Calculated properties

When P6222 NbSi2(0001) on Fm-3m Pt(111) is calculated with r²SCAN+rVV10, the work of separation is 5.25 J/m2, the minimum atom–atom distance between film and substrate is 2.34 Å and the work function of NbSi₂ minus that of Pt is -1.69 eV.